First-principles data

When Fe3Cu (I4/mmm) is calculated with r²SCAN, the mean atomic volume is 11.9 A^3/atom. When RuCoNiAl3 (P3m1) is calculated with SCAN, the mean atomic volume is 11.9 A^3/atom. We ran PET-OMat-S (machine-learned potential) on V3AgCu (I4mm) and found that its mean atomic volume is 14.0 A^3/atom. When Cu2CdGeSe3Te (Cm) (-1% uniaxial strain along [010]) is calculated with LDA, the mean atomic volume is 23.4 A^3/atom. When Zn3HgW2O8 (P1) (+1.2% uniaxial strain along [001]) is calculated with PET-MAD-S 1.6 (machine-learned potential), the mean atomic volume is 14.2 A^3/atom. When CrAl4 (Im-3m) is calculated with HISS, the mean atomic volume is 17.6 A^3/atom. We ran PET-OMAD-S (machine-learned potential) on Zn4S2SeTe (Cm) and found that its mean atomic volume is 22.1 A^3/atom. We ran r²SCAN on Ca3Sc2O7 (I4/mmm) and found that its mean atomic volume is 13.5 A^3/atom.